DFT results

| Compound | Theory | Remark | Thermodynamic energy threshold E_thr at 0 K [eV] |
|---|---|---|---|
| dissociative electron ionisation of an isolated RhF(OH) molecule into Rh(OH)⁺, atomic fluorine and 2 outgoing electrons | ωB97M-V//ωB97X-D3(BJ) | not checked against measurements; a ground state's spin is unsure | 12.73 |